Computed values

r2SCAN+rVV10 run on (2×2)-O_hcp/Ru(0001) at θ_O = 0.25, surface O atom (bonded to Ru, and to C of the adsorbate; 1.0 Å above the adsorbate-free surface's top heavy atom) beside reacted hexafluorobutadiene (split into F (on Ru) and C4F5 (on O and Ru)), 0.99 nm⁻² coverage (remark: other products may be lower) finished: interatomic distance between bonded O and Ru atoms = 2.20 Å, surface–adsorbate O–C bond length = 1.22 Å
r2SCAN+rVV10 run on amorphous SiO2 with 2.1 OSiMe3 and 2.1 OH per nm², O atom (in O4Ru; bonded to Ru, and to Si of the surface) of reacted RuO4 (turned into CH3O4Ru (with CH3 from the slab, on Si)), 0.69 nm⁻² coverage (remark: one small patch, and a learned potential made the glass; the surface is metastable, as it has a lower form; other products may be lower) finished: interatomic distance between bonded O and Ru atoms = 1.90 Å, oxygen–silicon bond distance to the surface = 1.67 Å, height h above the top non-H atom of the adsorbate-free slab = -1.5 Å
r2SCAN+rVV10 run on TiN(111), with a full layer of O in the places of the next N, and H on one O in three, O atom (bonded to Ru, and to Ti of the surface; one of 2 alike) of intact adsorbed RuO4, coverage 1.08 per nm² (remark: an idealized termination; partly dissociated, with a bond stretched by over 18%; a bond of the surface opens) finished: interatomic distance between bonded O and Ru atoms = 1.96 Å, oxygen–titanium bond distance to the surface = 1.78 Å, height h above the top non-H atom of the adsorbate-free slab = 2.5 Å
r2SCAN+rVV10 run on amorphous Si3N4 (NH2: 4.3 nm⁻², NH: 4.3 nm⁻²), O atom (bonded to Ru, and to Si of the surface) of intact adsorbed RuO4, 0.86 nm⁻² coverage (remark: one small patch, and a learned potential made the glass; the surface is metastable, as it has a lower form; a bond of the surface opens) finished: interatomic distance between bonded O and Ru atoms = 1.96 Å, oxygen–silicon bond distance to the surface = 1.66 Å, height h above the top non-H atom of the adsorbate-free slab = 0.0 Å